First-principles data

Sn2CuS4 (Fd-3m) | r2SCAN meta-GGA | max. NQR freq. (S) 1.35 MHz
V3CsF9 (P6/mmm) | r²SCAN+U | absorptive part of the interband relative permittivity at 3 eV 0.01 | absorptive part of the interband relative permittivity at 5 eV 0.11